{"compound": "AlSi12C12NH", "space_group": "No. 164", "method": "the single-layer tool (HSE06, on r2SCAN+rVV10's structure)", "E_g (HSE06, freestanding monolayer) [eV]": 1.02}
{"compound": "Cu2Bi2Pb2O4TeSe", "space_group": "No. 99", "method": "the single-layer tool (HSE06, on r2SCAN+rVV10's structure)", "E_g (HSE06, freestanding monolayer) [eV]": 0.53}
{"compound": "Ga3Te2S", "space_group": "No. 8", "method": "HSE06", "E_g (HSE06, freestanding monolayer) [eV]": 2.63}
{"compound": "PbZnSrAs2", "space_group": "No. 166", "method": "HSE06", "E_g (HSE06, freestanding monolayer) [eV]": 1.18}